Calculated properties

Formula & Case & Method & Shortest Br-Cu bond length between adsorbate and surface [Å] & Shortest H-Cu bond length between adsorbate and surface [Å] \\
\hline
HBr on an otherwise clean Cu(110) surface & coverage 0.93 per nm², reacted: split into Br (on Cu) and H (on Cu), 1 Br-H bond opened & r2SCAN+rVV10 & 2.37 & 1.69 \\